Computed values

- tetragonal Br4 Cr1 Rb2 in I4/mmm: r2SCAN+rVV10 density of states within about 0.2 eV of the Fermi level 0.115 states/eV per atom, spin polarisation near the Fermi level 100 %, largest spin moment on one atom 3.761 μB
- tetragonal H4 K1 N1 S4 W1 in I4̄: evGW0@r2SCAN calculated smallest direct gap 4.233 eV
- orthorhombic Al2 As1 In2 N3 in Pmm2: DFT-LDA density of states within about 0.2 eV of the Fermi level 0.117 states/eV per atom
- wurtzite CdSe, -0.75% uniaxial strain parallel to [112̄0]: hybrid DFT (HSE06) calculated band gap 1.5 eV [observed: unstrained CdSe (α, P63mc): band gap 1.74 eV (298 K)]
- BaSbO3 in R-3, on the lattice of BaBiO3: DFT (PBEsol) lowest optical phonon at the zone centre (negative if imaginary) 29.42 cm⁻¹
- hexagonal B2 Ba1 Rh3 in P6/mmm: r2SCAN+SOC density of states within about 0.2 eV of the Fermi level 0.290 states/eV per atom
- Co3RhSi8 in P422: DFT (PBEsol) volume 12 Å³ per atom
- tetragonal As5 B1 Ga2 In2 in I4̄m2, +1.5% uniaxial strain parallel to [110]: GAM energy relative to the unstrained cell 1.027 meV/atom, uniaxial stress, positive in tension 0.995 GPa
- tetragonal Ag1 Au3 Zr2 in P4mm: DFT-LDA density of states within about 0.2 eV of the Fermi level 0.540 states/eV per atom
- orthorhombic Ga2 N1 P1 in Pmn2₁: DFT (PBEsol) lowest optical phonon at the zone centre (negative if imaginary) 64.65 cm⁻¹
- tetragonal Ag1 Au4 Sb3 Sr2 in P4̄m2, same cell size and shape as Ba₂AgAu₄Sb₃: hybrid DFT (HSE06) density of states within about 0.2 eV of the Fermi level 0.221 states/eV per atom
- triclinic As7 Mg4 Sb1 in P1: WC energy of mixing from MgSb2 and MgAs2 in the Pna21 structure 5.744 meV/atom